## dissociation of adsorbed Al(CH₃)₂Cl into adsorbed Al(CH₃)Cl and CH₃ on Al-terminated Al₃Ta(110) with 15.1 preadsorbed F atoms per nm², supercell area of 1.4 nm²
harmonic transition-state theory on RPBE//rev-vdW-DF2 results
remark: the surface itself rearranges; the layer rearranges into a lower form than its reference; the layer has a lower arrangement that the search missed; the saddle has no imaginary mode on a rigid slab; counts from the reactant's rearranged layer; the search may have missed a lower arrangement of the layer; may include a further rebuilding of the surface; may be too fast, as any rise to the separated fragments isn't counted
lg(k_fwd/s⁻¹) at 200 °C: -13.4
lg(k_fwd/s⁻¹) at 300 °C: -9.1
lg(k_fwd/s⁻¹) at 400 °C: -6.1

## reaction Al(CH3CH(CH2)CH3)2(MeCp)* → Al(CH3CH(CH2)CH3)(MeCp)* + CH3CH(CH2)CH3* on Al-terminated D023-ZrAl3(110)
harmonic transition-state theory on RPBE//rev-vdW-DF2 results
remark: the reactant is unbound in this method, so this means little
lg(k_fwd/s⁻¹) at 200 °C: 11.8
lg(k_fwd/s⁻¹) at 300 °C: 12.0
lg(k_fwd/s⁻¹) at 400 °C: 12.1

## the reaction Hf(HN(CH3)2)Cp(NH)* → HfCp(NH)* + HN(CH3)2* on Hf/N-terminated HfN(100)
harmonic transition-state theory on rev-vdW-DF2 results
remark: this method missed its lab check on barriers
lg(k_fwd/s⁻¹) at 200 °C: 11.0
lg(k_fwd/s⁻¹) at 300 °C: 11.3
lg(k_fwd/s⁻¹) at 400 °C: 11.5
log10 of the reverse reaction rate per site in s⁻¹ at unit coverages and 300 °C: 5.0

## the reaction Si3H8* → SiH3SiH2* + SiH3* on Si-terminated CoSi2(111) precovered with 5.4 Co per nm², 1.12 nm² cell
harmonic transition-state theory on rev-vdW-DF2 results
remark: this method missed its lab check on clean surfaces' barriers; a pose with a barely broken bond is lower; an adsorbed state may be short-lived; it may split as it lands; the program warned about an electronic state; the path may rise further; only an estimate, as no saddle converged
lg(k_fwd/s⁻¹) at 200 °C: 9.3
lg(k_fwd/s⁻¹) at 300 °C: 9.9
lg(k_fwd/s⁻¹) at 400 °C: 10.4

## reaction Co(EtCp)2* + H* → Co(EtCp)* + EtCpH* on Co(0001), EtCpH: 1-ethylcyclopentadiene
harmonic transition-state theory on optB88-vdW//rev-vdW-DF2 results
remark: the same calculation in rev-vdW-DF2 missed its lab check on barriers; the path may rise further; an H atom lies under the surface at this top, so a lower path may exist; only an estimate, as no saddle converged
log10 of the forward rate coefficient in s⁻¹ per surface site at 200 °C, for unit coverages of the reactants: -1.4
log10 of the forward rate coefficient in s⁻¹ per surface site at 300 °C, for unit coverages of the reactants: 1.0
log10 of the forward rate coefficient in s⁻¹ per surface site at 400 °C, for unit coverages of the reactants: 2.7
log10 of the reverse reaction rate per site in s⁻¹ at unit coverages and 300 °C: -5.2

## HCOOH* → HCO* + OH* on rhodium(111) with a preadsorbed acac layer of 1.9 acac per nm², 1.57 nm² cell, acac: acetylacetonate
harmonic transition-state theory on r2SCAN+rVV10//rev-vdW-DF2 results
remark: the same calculation in rev-vdW-DF2 missed its lab check on clean surfaces' barriers; the slab's lower magnetic state isn't used
lg(k_fwd/s⁻¹) at 200 °C: 8.8
lg(k_fwd/s⁻¹) at 300 °C: 9.4
lg(k_fwd/s⁻¹) at 400 °C: 9.8
log10 of the reverse reaction rate per site in s⁻¹ at unit coverages and 300 °C: 8.0

## SiCl₃OH* → SiCl₂OH* + Cl* on the Si-terminated Mo₅Si₃(110) surface
harmonic transition-state theory on optB88-vdW//rev-vdW-DF2 results
remark: the same calculation in rev-vdW-DF2 missed its lab check on barriers
lg(k_fwd/s⁻¹) at 200 °C: 5.1
lg(k_fwd/s⁻¹) at 300 °C: 6.3
lg(k_fwd/s⁻¹) at 400 °C: 7.2
log10 of the reverse reaction rate per site in s⁻¹ at unit coverages and 300 °C: -6.6
log10 of the reactive sticking coefficient at 300 °C: -5.6

## reaction Al(CH3CH(CH2)CH3)(acac)* → Al(CH3CH(CH2)CH3)* + acac* on Al-terminated Ni2Al3(10-11), acac: acetylacetonate
harmonic transition-state theory on r2SCAN+rVV10//rev-vdW-DF2 results
remark: the same calculation in rev-vdW-DF2 missed its lab check on barriers
lg(k_fwd/s⁻¹) at 200 °C: -3.0
lg(k_fwd/s⁻¹) at 300 °C: 0.0
lg(k_fwd/s⁻¹) at 400 °C: 2.0
log10 of the reverse reaction rate per site in s⁻¹ at unit coverages and 300 °C: 1.1

## conversion of the ring species cyclo[CCCH₂CH₂CCH(O)CH₂CH₂]* to cyclo[CCCH₂CH₂CH(O)CCH₂CH]* with release of H* onto Ir(100)
harmonic transition-state theory on rev-vdW-DF2 results
remark: this method missed its lab check on barriers
lg(k_fwd/s⁻¹) at 200 °C: 7.4
lg(k_fwd/s⁻¹) at 300 °C: 8.5
lg(k_fwd/s⁻¹) at 400 °C: 9.2
log10 of the reverse reaction rate per site in s⁻¹ at unit coverages and 300 °C: 4.7

## N₂O(ads) → N₂(ads) + O(ads) on chd-precovered (1.9 nm⁻²) Ru(0001), 1.59 nm² cell, chd: 1,3-cyclohexadiene
harmonic transition-state theory on r2SCAN+rVV10//rev-vdW-DF2 results
remark: the same calculation in rev-vdW-DF2 missed its lab check on clean surfaces' barriers
lg(k_fwd/s⁻¹) at 200 °C: 9.8
lg(k_fwd/s⁻¹) at 300 °C: 10.4
lg(k_fwd/s⁻¹) at 400 °C: 10.9
log10 of the reverse reaction rate per site in s⁻¹ at unit coverages and 300 °C: -12.5
log10 of the reactive sticking coefficient at 300 °C, neglecting site blocking by the layer: 0.0

## the reaction Ru(OH)* → Ru* + OH* on Al/Ru-terminated RuAl(110)
harmonic transition-state theory on r2SCAN+rVV10//rev-vdW-DF2 results
remark: the same calculation in rev-vdW-DF2 missed its lab check on barriers; the slab's lower magnetic state isn't used
lg(k_fwd/s⁻¹) at 200 °C: 6.1
lg(k_fwd/s⁻¹) at 300 °C: 7.1
lg(k_fwd/s⁻¹) at 400 °C: 7.8
log10 of the reverse reaction rate per site in s⁻¹ at unit coverages and 300 °C: 8.5

## the reaction SiH3CH3* → SiH2CH3* + H* on Si-terminated NiSi2(111) precovered with 15.6 Ni per nm², 1.15 nm² cell
harmonic transition-state theory on optB88-vdW//rev-vdW-DF2 results
remark: the same calculation in rev-vdW-DF2 missed its lab check on clean surfaces' barriers
lg(k_fwd/s⁻¹) at 200 °C: 11.6
lg(k_fwd/s⁻¹) at 300 °C: 11.8
lg(k_fwd/s⁻¹) at 400 °C: 11.9
log10 of the reverse reaction rate per site in s⁻¹ at unit coverages and 300 °C: 13.1
log10 of the reactive sticking coefficient at 300 °C: 0.0

## dissociation of adsorbed MoOI₂ into adsorbed MoI₂ and O on Mo/Si-terminated tetragonal MoSi₂(110)
harmonic transition-state theory on RPBE//rev-vdW-DF2 results
lg(k_fwd/s⁻¹) at 200 °C: 3.5
lg(k_fwd/s⁻¹) at 300 °C: 5.2
lg(k_fwd/s⁻¹) at 400 °C: 6.4
log10 of the reverse reaction rate per site in s⁻¹ at unit coverages and 300 °C: 7.2

## reaction MoO2(acac)2* → MoO2(CH3C(O)CC(CH3)O)(acac)* + H* on Mo(110) precovered with 9.1 NH per nm², 1.75 nm² cell, acac: acetylacetonate
harmonic transition-state theory on RPBE//rev-vdW-DF2 results
remark: the layer rearranges into a higher form than its reference, and a lower one may exist; the layer has a lower arrangement that the search missed; may be too fast, as any rise to the separated fragments isn't counted
lg(k_fwd/s⁻¹) at 200 °C: 4.9
lg(k_fwd/s⁻¹) at 300 °C: 6.3
lg(k_fwd/s⁻¹) at 400 °C: 7.3

## surface reaction Zn(C₂H₅)₂Cl(ads) + WO₂Cl(ads) → WO₂(C₂H₅)Cl(ads) + Zn(C₂H₅)Cl(ads) on W(110)
harmonic transition-state theory on rev-vdW-DF2 results
remark: this method missed its lab check on barriers; a bond is so stretched that an adsorbate may be little more than its pieces; the barrier may be far too high, as the path may not begin at the reactant's lowest pose; the path may not begin at the reactant's pose; only an estimate, as no saddle converged; a reactant or product has no intact minimum
log10 of the forward rate coefficient in s⁻¹ per surface site at 200 °C, for unit coverages of the reactants: 9.6
log10 of the forward rate coefficient in s⁻¹ per surface site at 300 °C, for unit coverages of the reactants: 10.1
log10 of the forward rate coefficient in s⁻¹ per surface site at 400 °C, for unit coverages of the reactants: 10.5

## reaction Si₃H₈* → SiH₃SiH₂* + SiH₃* on Co/Si-terminated CoSi(100) precovered with 1.3 iPr-amd per nm², 1.56 nm² cell, iPr-amd: N,N'-diisopropylacetamidinate
harmonic transition-state theory on rev-vdW-DF2 results
remark: this method missed its lab check on clean surfaces' barriers; an adsorbate has partly split; an adsorbed state may be short-lived; it may split as it lands
lg(k_fwd/s⁻¹) at 200 °C: 8.7
lg(k_fwd/s⁻¹) at 300 °C: 9.4
lg(k_fwd/s⁻¹) at 400 °C: 10.0